## Mo(CO)5 adsorbate on the Si termination of hexagonal MoSi2(10-11)
rev-vdW-DF2 results
remark: the surface itself rearranges
minimum bond length from adsorbed-species molybdenum to surface silicon: 2.50 angstrom
shortest Mo_ads–Mo_surf distance: 3.01 angstrom
minimum bond length from adsorbed-species carbon to surface molybdenum: 2.03 angstrom
minimum bond length from adsorbed-species oxygen to surface silicon: 1.77 angstrom
minimum bond length from adsorbed-species carbon to surface silicon: 1.85 angstrom
longest molybdenum-carbon bond length in the adsorbate: 2.27 angstrom